[HSE06 hybrid DFT] 9R-BaRuO3 in R-3m: theoretical direct gap Eg^dir = 1.54 eV
[r2SCAN meta-GGA] Al16 Mg6 Pd7 in Fm-3m: formation energy from the elements = -0.5 eV per atom
[r2SCAN meta-GGA] Ag1 Cu1 Pt2 in R3m: NN Pt–Cu separation = 2.62 Å, NN Ag–Ag separation = 2.76 Å
[r2SCAN meta-GGA] Al1 Pt5 Sc2 in Pbam: interband ε2 at 3 eV = 16, interband ε2 at 5 eV = 10